CoCuO₄ (Cmmm), lattice fixed to that of IrCuO₄ by DFT-r2SCAN -> electronic DOS in a window of about ±0.2 eV centered on the Fermi energy 0.434 states/eV per atom, spin polarisation in the vicinity of the Fermi level -72.28 %, Voigt–Reuss–Hill shear modulus 59.96 GPa, isotropic Young's modulus in the Voigt–Reuss–Hill (VRH) scheme 152.3 GPa, maximum local spin moment 0.962 μ_B, Poisson's ratio (Hill) 0.270
Cs2MnCl4 (I4/mmm) by DFT (LDA) (remark: not the ground state) -> average volume per atom 28.6 Å^3/atom